Q: What does r2SCAN+rVV10 give for Sb₂AsP (R3m, No. 160)?
A: The G is 30.9 GPa, the Young's modulus E is 75.3 GPa, the Poisson's ratio ν is 0.22, the density ρ is 5.82 g/cc, the B is 36.5 GPa and the universal anisotropy factor AU is 3.3.

Task: estimate the r2SCAN+rVV10 result for C₂₄H₁₆O₄ (C2, No. 5).
Answer: average electron effective mass 5.80 m0

Task: estimate the r²SCAN result for RhIr2Pt (P4mm).
Answer: heat of formation -0.01 eV atom⁻¹

Q: What does r2SCAN+U+rVV10 give for YbCo(OH)₂Cl₂ (Pm, No. 6)?
A: The density of states at the Fermi level with spin-orbit coupling is 0.83 per eV per atom.

Q: What does r2SCAN+U+rVV10 shifted to the HSE06 gap give for Cs3Ti2Br9 (Cmc21)?
A: The static refractive index n(0) is 1.89, the ε_inf is 3.58, the index of refraction n for 589 nm light is 1.96, the long-wavelength Δn is 0.022, the optical anisotropy Δn (589 nm) is 0.036 and the photon energy at which the direct absorption coefficient reaches 1 μm⁻¹ is 2.48 eV.

Task: estimate the r2SCAN+rVV10 shifted to the HSE06 gap result for C₃H₁₀CaCl₂N₂O₄ (P1̄, No. 2).
Answer: static refractive index n(0) 1.60, ε_inf 2.55, index of refraction n for 589 nm light 1.61, long-wavelength Δn 0.147, optical anisotropy Δn (589 nm) 0.155 and Abbe number 52

Q: What does r²SCAN give for PuOsB₄ (Cmmm, No. 65)?
A: The maximum spin moment within an atomic sphere is 4.29 Bohr magnetons.

Task: estimate the r²SCAN result for LaY₃Sc₄O₁₂ (Pm, No. 6).
Answer: electric field gradient Vzz at La -13.8 ×10²¹ V/m², La-site field-gradient asymmetry parameter 0.31, unsigned quadrupole coupling constant (QCC) of La 68.7 MHz and highest pure quadrupole resonance frequency of lanthanum 14.6 MHz

Q: What does r2SCAN+rVV10 give for Cs₄Pm₃YS₈ (R3̄m, No. 166)?
A: The energy above the convex hull is 5 meV/atom and the density ρ is 4.55 g/cc.

Q: What does HSE give for Tl₂CuI₂F₂ (P1̄, No. 2)?
A: The size of the largest magnetic moment inside any copper atomic sphere is 0.67 Bohr magnetons.

Q: What does r2SCAN+U give for Ca₂Cu₃O₄Br₂ (I4/mmm, No. 139)?
A: The energy separation between the spin-up and spin-down valence band maxima is 0.29 eV and the onset of opposite-spin states above the bottom of the conduction band is 0.03 eV.

Task: estimate the r²SCAN result for HfTi4Ir5 (P4/mmm).
Answer: density of states at the Fermi level 0.74 per eV per atom